Simulation summary

crystal & space group & system & functional & remark & square-wire resistivity at 295 K (5 nm wide) [μΩ cm] & square-wire resistivity at 295 K (10 nm wide) [μΩ cm] & square-wire resistivity at 295 K (20 nm wide) [μΩ cm] \\
\hline
ScOs2 & P63/mmc & (10-10) top surface, current along [-12-10], single crystal with fully diffuse surfaces & r²SCAN + a Boltzmann size-effect model & not checked against measurements; its bulk resistivity comes from a calculation that missed its lab check; the mean free path is too short for Boltzmann transport to be reliable & 136 & 120 & 112 \\
rock-salt SnAs & Fm-3m & (001)-oriented single crystal, current direction [110], completely diffuse boundary scattering at the surfaces & r²SCAN + a Boltzmann size-effect model & not checked against measurements; its bulk resistivity comes from a calculation that missed its lab check; the phonons aren't converged & 30.4 & 19.6 & 14.2 \\